First-principles data

r2SCAN meta-GGA run on hexagonal Fe3Mo2Si (P63/mmc) finished: maximum magnetic moment on an individual atom = 2.48 μ_B, μ_0M = 1.13 T, spin polarization ratio at the Fermi energy (absolute value) = 9 %, energetic preference for ferromagnetism over the lowest-lying alternative ordering = 15 meV per magnetic atom
r²SCAN+DMFT at 600 K with a fixed double counting run on Sc2Fe2CoRu (C2/m), double counting: fixed, bands: r2scan, kelvin: 600 finished: magnetic-ion PDOS normalized to the total DOS at the poorer DMFT gap edge (0 when the gap is absent or determined by a wide band) = 0.00 %
r2SCAN meta-GGA run on Ti8Cr4InSn3 (P-43m) finished: shear modulus G = 54 GPa, elastic modulus = 139 GPa
r2SCAN meta-GGA run on Pd2AuGaO5 (C2/m) finished: formation energy from the elements = -0.85 eV atom⁻¹
PBEsol+DMFT at 600 K with a fixed double counting, paramagnetic run on tetragonal Zn2Fe4Ba3As4P2 (I4mm) finished: E_g (DMFT, paramagnetic) = 0.0 eV, DMFT quasiparticle mass enhancement m*/m_b = 2.40, Sommerfeld coefficient γ per formula unit from DMFT = 46.9 mJ/(mol K²), maximum DMFT instantaneous local moment √⟨m_z²⟩ = 2.26 μ_B, largest dynamically screened local magnetic moment along a single axis in the paramagnetic phase (DMFT) = 1.50 μ_B
r²SCAN+rVV10 run on monoclinic Mg2S2O4 (C2/m) finished: volumetric mass density = 2.75 g/cm^3, energy relative to the most stable decomposition products = 125 meV atom⁻¹, crystal binding energy relative to isolated atoms = 4.62 eV atom⁻¹
a photovoltaic cell's simulation (drift-diffusion, with HSE06's gap and AMSET on r²SCAN's bands) run on monoclinic TaOI2Br (C2/m) finished: light-to-electricity conversion efficiency under the lamp = 8 %, FF (lamp illumination) = 71 %, short-circuit current per unit incident power under lamp illumination = 145 mA/W, open-circuit voltage under lamp illumination = 0.78 V
r2SCAN meta-GGA run on K2SnTe3 (C2/m), (201) surface finished: ionisation energy = 4.34 eV
r2SCAN meta-GGA run on antiperovskite Mg3PN finished: net magnetic moment μ = 0.00 μB/atom
r2SCAN meta-GGA run on triclinic CuFeC (P-1) finished: formation energy from the elements = 0.07 eV atom⁻¹
HSE06 hybrid DFT run on monoclinic boron arsenate (Cc) finished: computed minimum direct band gap = 6.92 eV
r²SCAN+rVV10 run on Fr4HgSb2 (R-3m), (0001) surface finished: ionisation energy = 2.19 eV
r²SCAN+rVV10 run on orthorhombic SnInSiN3 (Pna21) finished: volumetric mass density = 5.45 g/cm^3, energy relative to the most stable decomposition products = 57 meV atom⁻¹, crystal binding energy relative to isolated atoms = 4.74 eV atom⁻¹
r2SCAN meta-GGA run on trigonal AuCd2SbS4 (P-3m1) finished: shear modulus G = 13 GPa, elastic modulus = 36 GPa
r2SCAN meta-GGA run on orthorhombic Fe2ZnGeN4 (Pmn21) finished: net magnetic moment μ = 0.00 μB/atom
r²SCAN+rVV10 run on tetragonal Al2Co5Te3 (P4/mmm) (remark: the magnetic order is undecided) finished: net magnetic moment μ = 0.00 μB/atom